When rhombohedral NaScS2 (space group R-3m) (temperature: 300, grain: 20) is calculated with Boltzmann equation in PET-MAD, on a structure that the potential relaxed and DFT didn't, the mean phonon thermal conductivity κ_ph at 300 K and 20 nm grain size from the Boltzmann transport equation with a machine-learned interatomic potential is 3.95 W/m·K.
When CaO (space group Cmcm) is calculated with HSE06, the heat of formation is -2.94 eV per atom. Measurements on CaO (cubic, Fm-3m) find a formation enthalpy of -634.9 kJ/mol (298 K).
We ran r2SCAN on monoclinic Sc4TiO8 (space group Cm) and found that its crystal density is 3.55 g/cc, its decomposition energy ΔE_d (compound minus competing phases) is 29 meV per atom and its E_coh per atom is 7.04 eV per atom.
We ran HSE06 on cubic antimony trioxide and found that its minimum direct CB1–CB2 splitting near the CBM (HSE06, up to 5 eV) is 0.00 eV.
When LuBO3 (space group P-62c) is calculated with PBE0, the electronic dielectric constant is 2.94, the lowest zone-center optical phonon frequency is 53 1/cm and the maximum zone-center phonon frequency with LO-TO splitting is 1414 1/cm.
When monoclinic Hf2ZrO6 (space group C2/m) is calculated with r2SCAN0, the net magnetic moment μ is 0.00 Bohr magnetons per atom.
We ran r2SCANh on triclinic Mg2Ga2(CN2)5 (space group P1) and found that its net magnetic moment μ is 0.00 Bohr magnetons per atom.
When orthorhombic CuScS2 (100) (space group Pnma) is calculated with r2SCAN, the E_vac − E_VBM is 5.94 eV.